Simulation summary

bare Ge(100) in the p(2×2) buckled-dimer reconstruction, surface Ge atom (bonded to 3 Ge, and to C of the adsorbate; 0.4 Å below the adsorbate-free surface's top heavy atom) beside reacted AlEt3 (split into C4H10Al (on Ge) and C2H5 (on Ge)), θ = 0.78 nm⁻²
functional: r²SCAN ΔSCF on r²SCAN+rVV10 geometries
remark: its lab check passed, but had no case like this; a 3p hole stands in for the 3d one; other products may be lower
core-level Ge 3d5/2 binding energy (from the vacuum level of the adsorbate-free surface, calibrated to one measured line): 33.71 eV
core-level Ge 3d5/2 binding-energy shift (relative to the substrate's own line): -0.09 eV
initial-state part of the Ge 3d5/2 shift (relative to the substrate's own line): -0.25 eV
final-state (screening) part of the Ge 3d5/2 shift (relative to the substrate's own line): 0.16 eV